## Sr4SiAt4 in C2/m, monoclinic
r2SCAN+rVV10 results
average partial charge on strontium by Bader partitioning: 1.42 e
average partial charge on silicon by Bader partitioning: -2.42 e
average partial charge on astatine by Bader partitioning: -0.81 e

## CuMnOSe in P4/nmm, tetragonal
r²SCAN results
average partial charge on copper by Bader partitioning: 1.13 e
average partial charge on manganese by Bader partitioning: 1.18 e
average partial charge on oxygen by Bader partitioning: -1.15 e
average partial charge on selenium by Bader partitioning: -1.16 e